Simulation summary

| compound | space group | method | cell parameter a [angstrom] | unit-cell edge length c [angstrom] |
|---|---|---|---|---|
| trigonal GaAl2As3 | P3m1 | GGA-PBE | 4.046 | 19.99 |